Relaxed structures from a DFT study of K on Al's site in GaAl3P4 (P-43m)

They can include metastable forms and reference structures, such as a clean host or a free molecule. Learned potentials proposed many of the starting structures, and made any amorphous part.

A periodic cell (Al17Ga6KP24, net moment 2 μB), relaxed in DD-RSH-CAM with forces of up to 0.11 eV/Å left:
48
Lattice="-5.4726 -5.4726 5.4726 -5.4726 5.4726 5.4726 -5.4726 0 -10.9453" pbc="T T T"
P -9.52 4.047 -6.895
P -9.583 -1.466 -6.808
P -7.203 0.908 -6.406
Al -8.188 -2.821 -5.415
Ga -5.355 -0.124 -5.371
Al -8.264 2.745 -5.358
P -9.532 -4.14 -4.093
P -12.264 4.098 -4.129
P -6.834 -1.426 -4.042
P -9.589 1.355 -4.02
K -11.569 -2.661 -2.674
Al -8.157 -0.006 -2.674
Al -2.7 -0.012 -2.74
Al -10.953 2.746 -2.706
P -4.066 -1.363 -1.365
P -12.277 1.366 -1.364
P -6.777 1.401 -1.372
P -9.517 4.084 -1.392
P -9.456 -1.306 -1.305
Al -8.168 -2.694 -0.009
Ga -16.29 -0.004 0.009
Ga -10.848 0.005 0
Ga -5.442 -0.001 -0.005
Al -8.173 2.727 -0.008
P -6.814 4.112 1.344
P -9.506 -4.104 1.365
P -12.256 -1.387 1.351
P -6.813 -1.345 1.391
P -9.556 1.421 1.395
P -4.032 1.359 1.368
Al -10.915 -2.754 2.691
Al -2.782 -0.142 2.714
Al -13.653 -0.001 2.679
Al -8.181 0.04 2.711
Al -5.431 2.753 2.663
Al -5.516 -2.729 2.751
Al -10.923 2.723 2.79
P -9.587 -1.34 4.022
P -6.807 1.441 4.042
P -6.803 -4.149 4.113
P -12.318 1.361 4.097
Al -8.264 -2.771 5.34
Ga -10.938 0.013 5.442
Ga -5.382 0.091 5.379
Al -8.177 2.75 5.467
P -7.238 -0.93 6.391
P -9.618 1.44 6.821
Al -8.281 0.128 8.232

A periodic cell (Al17Ga6KP24), relaxed in DD-RSH-CAM:
48
Lattice="-5.4726 -5.4726 5.4726 -5.4726 5.4726 5.4726 -5.4726 0 -10.9453" pbc="T T T"
P -9.576 -1.458 -6.813
P -7.196 0.909 -6.401
Al -8.187 -2.814 -5.411
Ga -5.351 -0.126 -5.364
Al -8.26 2.746 -5.358
P -9.528 -4.146 -4.098
P -12.261 4.095 -4.118
P -6.831 -1.425 -4.034
P -9.583 1.354 -4.019
K -11.625 -2.685 -2.698
Al -8.164 -0.016 -2.664
Al -2.701 -0.012 -2.74
Al -10.952 2.738 -2.7
P -14.98 -1.415 -1.42
P -4.067 -1.365 -1.368
P -12.28 1.365 -1.354
P -6.777 1.397 -1.374
P -9.517 4.08 -1.391
P -9.483 -1.333 -1.328
Al -8.179 -2.691 -0.015
Ga -16.296 -0.006 0.006
Ga -10.837 -0.001 -0.005
Ga -5.438 0 -0.003
Al -8.17 2.727 -0.009
P -12.259 -1.38 1.349
P -6.811 4.112 1.346
P -9.509 -4.099 1.372
P -6.817 -1.349 1.385
P -9.552 1.421 1.393
P -4.035 1.369 1.375
Al -10.922 -2.749 2.691
Al -5.514 -2.724 2.746
Al -2.777 -0.134 2.714
Al -13.65 0.001 2.687
Al -8.181 0.035 2.707
Al -5.43 2.763 2.674
Al -10.923 2.718 2.79
P -9.583 -1.343 4.025
P -6.81 1.44 4.038
P -6.802 -4.143 4.106
P -12.315 1.363 4.104
Al -8.26 -2.772 5.341
Ga -10.935 0.013 5.446
Ga -5.377 0.096 5.376
Al -8.172 2.756 5.466
P -7.234 -0.927 6.387
P -9.61 1.444 6.822
Al -8.273 0.134 8.23

A periodic cell (Al17Ga6KP24, charge -1, net moment 1 μB), relaxed in DD-RSH-CAM:
48
Lattice="-5.4726 -5.4726 5.4726 -5.4726 5.4726 5.4726 -5.4726 0 -10.9453" pbc="T T T"
P -9.584 -1.462 -6.826
P -7.152 0.96 -6.45
Ga -10.847 0.091 -5.56
Al -8.182 -2.801 -5.416
Ga -5.405 -0.11 -5.375
Al -8.235 2.706 -5.393
P -9.5 -4.162 -4.112
P -12.267 4.103 -4.11
P -6.821 -1.44 -4.014
P -9.587 1.373 -4.019
K -11.579 -2.673 -2.77
Al -8.17 -0.013 -2.677
Al -2.709 -0.016 -2.734
Al -10.954 2.737 -2.698
P -14.978 -1.411 -1.42
P -4.072 -1.376 -1.359
P -12.283 1.365 -1.353
P -6.781 1.393 -1.371
P -9.532 4.086 -1.379
P -9.481 -1.329 -1.326
Al -8.191 -2.694 -0.006
Ga -16.293 -0.013 0.006
Ga -10.846 -0.006 -0.003
Ga -5.437 0.002 0.005
Al -8.178 2.729 -0.009
P -12.269 -1.389 1.345
P -6.814 4.11 1.348
P -9.52 -4.112 1.375
P -6.827 -1.348 1.389
P -9.553 1.417 1.399
P -4.032 1.365 1.374
Al -10.93 -2.752 2.684
Al -13.649 -0.014 2.693
Al -8.182 0.038 2.723
Al -5.421 2.766 2.673
Al -5.527 -2.728 2.755
Al -2.757 -0.109 2.757
Al -10.933 2.704 2.802
P -9.596 -1.353 4.021
P -6.797 1.447 4.034
P -6.815 -4.147 4.115
P -12.32 1.351 4.123
Al -8.256 -2.743 5.356
Ga -10.926 0.01 5.456
Al -8.164 2.749 5.474
P -7.231 -0.911 6.377
P -9.617 1.451 6.834
Al -8.26 0.12 8.209

A periodic cell (Al17Ga6KP24, charge -2), relaxed in DD-RSH-CAM:
48
Lattice="-5.4726 -5.4726 5.4726 -5.4726 5.4726 5.4726 -5.4726 0 -10.9453" pbc="T T T"
Al -8.226 -0.081 -8.146
P -9.592 -1.458 -6.793
P -6.948 1.171 -6.719
Al -8.221 2.628 -5.483
Ga -10.876 5.393 -5.487
Al -8.179 -2.837 -5.446
Ga -5.504 -0.081 -5.434
P -9.436 -4.295 -4.197
P -9.584 1.338 -4.061
P -4.082 1.308 -4.098
P -12.311 4.074 -4.093
P -6.858 -1.437 -4.035
K -11.176 -2.434 -2.981
Al -5.478 2.707 -2.812
Al -5.488 -2.751 -2.675
Al -8.174 0 -2.672
Al -2.728 -0.037 -2.722
Al -10.942 2.705 -2.737
P -12.281 1.343 -1.388
P -6.786 1.394 -1.366
P -9.574 4.066 -1.37
P -4.096 -1.393 -1.338
P -9.385 -1.247 -1.182
Ga -10.903 -0.008 0.036
Ga -5.471 -0.019 0.026
Al -8.212 2.712 -0.007
Al -8.186 -2.742 0.05
P -12.316 -1.444 1.324
P -6.841 4.107 1.329
P -6.855 -1.36 1.431
P -4.067 1.333 1.375
P -9.586 1.412 1.423
Al -5.448 2.756 2.649
Al -13.651 -0.076 2.709
Al -5.536 -2.716 2.789
Al -8.219 0.024 2.762
P -9.638 -1.4 4.009
P -6.814 1.457 4.019
P -4.066 4.031 4.039
P -6.842 -4.155 4.125
P -12.337 1.341 4.113
Al -8.281 -2.749 5.387
Ga -10.928 0 5.449
Ga -5.465 0.058 5.401
Al -8.197 2.704 5.494
P -7.354 -0.888 6.329
P -9.668 1.444 6.87
Al -8.276 0.072 8.19

A periodic cell (Al17Ga6KP24, charge -1, net moment 1 μB), relaxed in DD-RSH-CAM:
48
Lattice="-5.4726 -5.4726 5.4726 -5.4726 5.4726 5.4726 -5.4726 0 -10.9453" pbc="T T T"
Al -8.209 -0.08 -8.139
P -9.579 -1.47 -6.796
P -6.942 1.176 -6.708
Al -8.198 2.629 -5.456
Ga -10.867 5.393 -5.466
Al -8.166 -2.842 -5.434
Ga -5.493 -0.08 -5.43
P -9.444 -4.277 -4.183
P -4.07 1.31 -4.095
P -12.302 4.073 -4.082
P -6.849 -1.438 -4.036
P -9.578 1.333 -4.046
K -11.24 -2.428 -3.007
Al -5.449 2.697 -2.788
Al -5.494 -2.764 -2.675
Al -8.161 -0.013 -2.664
Al -2.726 -0.037 -2.721
Al -10.934 2.711 -2.723
P -4.1 -1.393 -1.352
P -12.268 1.331 -1.385
P -6.779 1.393 -1.36
P -9.563 4.07 -1.362
P -9.404 -1.268 -1.207
Al -8.192 -2.741 0.041
Ga -10.889 -0.024 0.041
Ga -5.468 -0.026 0.017
Al -8.209 2.707 -0.008
P -12.29 -1.446 1.35
P -6.833 -1.379 1.421
P -4.07 1.324 1.39
P -9.585 1.411 1.417
P -6.844 4.084 1.355
Al -13.652 -0.076 2.71
Al -8.213 0.015 2.719
Al -5.448 2.737 2.672
Al -5.516 -2.733 2.782
P -9.613 -1.364 4.037
P -6.847 1.431 4.04
P -6.821 -4.161 4.125
P -12.347 1.336 4.118
P -4.065 4.013 4.062
Al -8.307 -2.809 5.362
Ga -5.41 0.085 5.371
Ga -10.969 -0.008 5.46
Al -8.198 2.743 5.491
P -7.353 -0.888 6.328
P -9.645 1.424 6.837
Al -8.314 0.096 8.247

A periodic cell (Al17Ga6KP24, charge +4), relaxed in DD-RSH-CAM with forces of up to 0.12 eV/Å left:
48
Lattice="-5.4726 -5.4726 5.4726 -5.4726 5.4726 5.4726 -5.4726 0 -10.9453" pbc="T T T"
P -9.106 -0.831 -6.713
P -7.538 0.746 -6.489
Al -8.34 -2.621 -5.412
Ga -10.891 0.007 -5.438
Ga -5.641 -0.175 -5.284
Al -8.514 2.643 -5.311
P -10.137 -3.643 -4.274
P -11.885 -1.83 -4.289
P -6.972 -1.493 -3.871
P -9.749 1.32 -3.859
Al -2.801 -0.052 -2.936
Al -13.497 -0.229 -2.761
Al -11.066 2.794 -2.654
Al -8.194 0.135 -2.574
K -10.921 -2.798 -1.478
P -4.034 -1.506 -1.529
P -6.686 1.465 -1.453
P -12.53 1.453 -1.371
P -6.941 -4.077 -1.323
P -9.709 4.135 -1.304
P -9.256 -0.563 -0.482
Ga -5.36 -0.029 -0.183
Al -8.091 2.803 -0.15
Ga -11.408 0.1 0.102
Al -8.074 -2.634 0.234
P -9.249 1.121 1.082
P -4.085 1.46 1.14
P -9.672 -4.055 1.274
P -6.801 4.081 1.305
P -6.514 -1.365 1.421
P -12.596 -1.345 1.467
Al -2.644 0.107 2.284
Al -5.408 -3.086 2.459
Al -10.909 -2.611 2.668
Al -7.983 -0.056 2.731
Al -5.421 2.717 2.65
Al -13.933 0.13 2.845
Al -10.997 2.597 2.753
P -6.886 -4.175 3.873
P -9.49 -1.3 3.993
P -6.714 1.346 4.07
P -4.057 4.057 4.058
Al -8.126 -2.75 5.259
Ga -10.921 -0.049 5.402
Al -8.113 2.692 5.358
P -9.318 1.171 6.725
P -6.761 4.073 6.689
Ga -10.983 0.037 10.754

A periodic cell (Al17Ga6KP24), relaxed in DD-RSH-CAM:
48
Lattice="-5.4726 -5.4726 5.4726 -5.4726 5.4726 5.4726 -5.4726 0 -10.9453" pbc="T T T"
P -9.564 -1.455 -6.82
P -7.175 0.921 -6.396
Ga -10.836 0.092 -5.566
Al -8.185 -2.812 -5.407
Ga -5.358 -0.121 -5.355
Al -8.238 2.743 -5.361
P -9.533 -4.121 -4.08
P -12.248 4.104 -4.118
P -6.836 -1.432 -4.019
P -9.575 1.354 -4.018
K -11.764 -2.726 -2.763
Al -5.459 2.709 -2.774
Al -8.186 -0.038 -2.651
Al -2.695 -0.011 -2.734
Al -10.946 2.745 -2.697
P -6.842 -4.107 -1.356
P -14.966 -1.405 -1.416
P -9.546 -1.387 -1.372
P -4.064 -1.367 -1.367
P -12.272 1.365 -1.353
P -6.789 1.381 -1.364
P -9.52 4.087 -1.385
Al -8.202 -2.686 -0.026
Ga -16.278 0.007 0.012
Ga -10.833 -0.019 -0.014
Ga -5.432 -0.001 0.002
Al -8.169 2.731 -0.005
P -9.51 -4.1 1.382
P -12.256 -1.375 1.364
P -6.828 -1.348 1.374
P -9.549 1.411 1.385
P -4.022 1.373 1.375
P -6.805 4.109 1.353
Al -5.516 -2.72 2.736
Al -2.759 -0.126 2.727
Al -13.652 0.012 2.694
Al -8.181 0.035 2.71
Al -5.413 2.768 2.68
Al -10.919 2.708 2.79
P -9.587 -1.343 4.029
P -6.804 1.442 4.034
P -6.792 -4.138 4.107
Al -8.249 -2.757 5.337
Ga -10.931 0.018 5.454
Al -8.16 2.762 5.466
P -7.223 -0.907 6.369
P -9.597 1.451 6.823
Al -8.255 0.136 8.218

A periodic cell (Al17Ga6KP24), relaxed in DD-RSH-CAM:
48
Lattice="-5.4726 -5.4726 5.4726 -5.4726 5.4726 5.4726 -5.4726 0 -10.9453" pbc="T T T"
P -9.582 -1.462 -6.813
P -7.186 0.899 -6.382
Ga -10.834 0.108 -5.57
Al -8.188 -2.816 -5.409
Al -8.252 2.743 -5.352
Ga -5.342 -0.133 -5.345
P -9.531 -4.132 -4.082
P -12.248 4.102 -4.118
P -6.834 -1.431 -4.029
P -9.576 1.355 -4.011
K -11.697 -2.723 -2.75
Al -5.464 2.717 -2.78
Al -8.181 -0.038 -2.653
Al -2.692 -0.009 -2.733
Al -10.944 2.744 -2.695
P -6.843 -4.105 -1.364
P -14.963 -1.416 -1.426
P -9.534 -1.374 -1.354
P -4.062 -1.366 -1.369
P -12.276 1.369 -1.352
P -6.787 1.383 -1.368
P -9.51 4.082 -1.381
Al -8.193 -2.687 -0.021
Ga -16.274 -0.001 0.007
Ga -10.838 -0.011 -0.009
Ga -5.43 0.001 -0.001
Al -8.164 2.726 -0.001
P -6.806 4.116 1.349
P -9.506 -4.098 1.384
P -12.266 -1.375 1.355
P -6.822 -1.343 1.378
P -9.552 1.416 1.389
P -4.018 1.373 1.377
Al -5.518 -2.723 2.737
Al -2.773 -0.143 2.724
Al -13.652 0.007 2.695
Al -8.181 0.04 2.708
Al -5.422 2.766 2.672
Al -10.921 2.714 2.79
P -9.594 -1.341 4.016
P -6.804 1.444 4.035
P -6.793 -4.137 4.113
Al -8.262 -2.755 5.328
Ga -10.935 0.018 5.445
Al -8.162 2.762 5.466
P -7.232 -0.899 6.366
P -9.609 1.451 6.815
Al -8.266 0.148 8.223

A periodic cell (Al17Ga6KP24, charge +1, net moment 3 μB), relaxed in DD-RSH-CAM:
48
Lattice="-5.4726 -5.4726 5.4726 -5.4726 5.4726 5.4726 -5.4726 0 -10.9453" pbc="T T T"
P -9.572 -1.458 -6.835
P -7.184 0.949 -6.505
Al -8.23 -2.827 -5.425
Ga -5.387 -0.133 -5.427
Al -8.304 2.719 -5.398
P -9.603 -4.099 -4.067
P -6.831 -1.45 -4.079
P -4.079 1.339 -4.117
P -9.628 1.332 -4.048
Al -2.711 -0.032 -2.756
Al -8.086 0.06 -2.79
Al -10.971 2.732 -2.715
K -11.315 -2.373 -2.362
P -4.077 -1.369 -1.373
P -12.317 1.35 -1.382
P -6.768 1.408 -1.389
P -9.529 4.066 -1.415
P -9.169 -1.043 -1.032
Ga -16.343 0.006 0.016
Ga -5.444 -0.007 -0.016
Al -8.178 2.728 -0.029
Al -8.096 -2.816 0.056
Ga -10.951 0.079 0.075
P -12.303 -1.407 1.332
P -6.826 4.098 1.33
P -6.803 -1.36 1.388
P -9.544 1.426 1.402
P -4.071 1.356 1.36
Al -5.497 -2.754 2.745
Al -10.912 -2.732 2.68
Al -2.788 -0.134 2.663
Al -13.698 0.004 2.661
Al -8.183 0.013 2.712
Al -5.452 2.75 2.673
Al -10.928 2.728 2.79
P -9.572 -1.362 4.027
P -6.822 1.415 4.036
P -6.818 -4.158 4.083
P -12.309 1.324 4.067
P -4.08 4.062 4.064
Al -8.263 -2.813 5.347
Ga -10.933 -0.02 5.434
Ga -5.417 0.046 5.357
Al -8.186 2.733 5.448
P -7.195 -1.04 6.445
P -9.617 1.417 6.797
P -6.807 4.071 6.804
Al -8.304 0.086 8.207
